Simulation summary

Crystal; Symmetry; System; Theory; Remark; Result
Mo3InS3; P63/m; neutral Mo-on-In antisite (MoIn), 28-atom cell; PBE0-1/3; doubtful: the k-mesh, or the interpolation on it, may be too coarse; "calculated widest gap in the density of states around E_F 1.457 eV; calculated electronic gap between occupied and empty levels 1.457 eV"
RbC2O2; P-1; N substituting for C, 1 in 12; r2SCAN; -; ΔE_sub 2.05 eV
Pt3Ni; Pmmm; (110) face, 4.4 Å film; PET-OMat-S (machine-learned potential); -; surface energy per unit area 1.61 J m-2
WAlO4; C2/m; As substituting for O (site 3 of 3), 1 in 24; PBE0; -; "calculated widest gap in the density of states around E_F 1.707 eV; calculated electronic gap between occupied and empty levels 1.707 eV; net spin magnetic moment per cell 1 Bohr magnetons; largest local spin magnetic moment μ_spin 0.228 Bohr magnetons"
Zr2SSe3; Pmn21; 2D sheet, 4 layers; PET-MAD-S 1.6+D3(BJ) (machine-learned potential); -; cleavage energy 0.34 J m-2
ScNiAl4; P21/m; Hg replacing Al (HgAl) (4-fold site), 1 in 16; SG4; -; ΔE_sub 0.87 eV
rock-salt InP; Fm-3m; Ag replacing In (AgIn), 3.7% Ag; r2SCAN; -; "unit-cell parameter a 5.484 angstrom; ⟨d⟩ from the doped site to its 6 NNs 2.699 angstrom; relative change in mean atomic volume -0.660 %"
MgRh3In2; P-3m1; (10-10) face, 3.9 Å film; HSE03; -; DOS within ~0.2 eV of E_F 0.586 states/eV per atom
Ga2AlB5N8; R3m; -; r2SCAN+D3(BJ); -; ε(0) 9.6
Ag2Cu7; I4/mmm; (110) face, 3.9 Å film; PBEsol; -; surface energy per unit area 1.56 J m-2
InAlAs2; Amm2; Sn substituting for In (8-fold site), 1 in 12; HSE06; -; DOS within ~0.4 eV of E_F 0.282 states/eV per atom
Ti3TaC2N2; R-3m; neutral H interstitial (H_i), 32-atom cell, from the pure elements; optB86b-vdW; doubtful: it includes the strain energy of another functional's geometry; defect formation enthalpy ΔH_f 1.66 eV
Sr2O5I; C2; (001) face, 16.9 Å film; vdW-DF2; doubtful: it includes the strain energy of another functional's geometry; surface energy per unit area 0.61 J m-2
La3CoAl3Si2; P-62m; -; PBEsol; -; lowest optical-branch frequency at the BZ center (negative for an imaginary mode) 100.2 1/cm
La5Ag4Al; P4/mmm; (101) face, 11.0 Å film; HSE06; -; E_vac − E_F 3.02 eV
PtPd5; C2/m; neutral vacant Pd site (VPd) (site 3 of 3), 36-atom cell, Pt-rich; PBEsol; -; defect formation enthalpy ΔH_f 1.47 eV